DFT results

formula	symmetry	method	strongest Raman line percent of area
HoHSe	P-6m2	r2SCAN meta-GGA	96
NaDyS2	R-3m	r2SCAN meta-GGA	69